First-principles data

r2SCAN+rVV10 run on a-HfO2 (6.7 OH/nm²), reaction BCl3 → BCl2* + Cl*, 1.19 nm² supercell (remark: one patch of a glass that a learned potential made; other bonds change too) finished: interatomic distance across the newly formed B–O bond in the relaxed product = 1.32 Å, interatomic distance across the newly formed Cl–Hf bond in the relaxed product = 2.63 Å